Computed values

We ran DFT (LDA) on a (110)-oriented surface of B3 lithium chloride (15.4 Å slab) and found that its surface formation energy is 0.3 J/m^2.

We ran r2SCAN+SOC on a (100)-oriented surface of tetragonal Cs₂SnCl₃Br (I4mm, No. 107) (13.7 Å slab) (remark: doubtful: it includes the strain energy of another functional's geometry) and found that its surface formation energy is 0.1 J/m^2.

We ran MACE-MPA-0 (machine-learned potential) on a (100)-oriented surface of triclinic copper niobate (CuNb₂O₆) (P-1, No. 2) (10.9 Å slab) (remark: not the ground state) and found that its surface formation energy is 0.6 J/m^2.

We ran MACE-MPA-0 (machine-learned potential) on a (001)-oriented surface of orthorhombic Ti₅C₄O (Immm, No. 71) (15.2 Å slab) and found that its surface formation energy is 3.4 J/m^2.

We ran PET-MAD-S 1.6 (machine-learned potential) on a (010)-oriented surface of orthorhombic Pt₂B (Fddd, No. 70) (10.7 Å slab) and found that its surface formation energy is 1.6 J/m^2.

When the (010) surface of RhPtGe2 (Pmn21) (5.5 Å film) is calculated with DFT-HSE06 (remark: doubtful: it includes the strain energy of another functional's geometry), the surface formation energy is 2.0 J/m^2.

When a (11-20)-oriented surface of rhombohedral SrCaNiZn (R3m, No. 160) (6.3 Å slab) is calculated with HISS (remark: doubtful: it includes the strain energy of another functional's geometry), the surface formation energy is 0.7 J/m^2.

We ran DFT-r2SCAN on a (010)-oriented surface of monoclinic Hf₆C₅O (C2/m, No. 12) (14.6 Å slab) and found that its surface formation energy is 4.4 J/m^2.

We ran DFT-r2SCAN on the (110) surface of Ba2YMoO6 (Fm-3m) (11.8 Å film) and found that its surface formation energy is 1.3 J/m^2.

When a (110)-oriented surface of monoclinic ordered TlBr₀.₈I₀.₂ (C2/m, No. 12) (8.9 Å slab) is calculated with DFT-PBEsol, the surface formation energy is 0.2 J/m^2.

We ran rMS-RPBEl on a (100)-oriented surface of tetragonal ScFeSi (P4/nmm, No. 129) (9.7 Å slab) (remark: doubtful: it includes the strain energy of another functional's geometry) and found that its surface formation energy is 2.0 J/m^2.

We ran PET-OMat-S (machine-learned potential) on a (10-10)-oriented surface of rhombohedral CaAg₂Ga (R-3m, No. 166) (7.8 Å slab) and found that its surface formation energy is 0.6 J/m^2.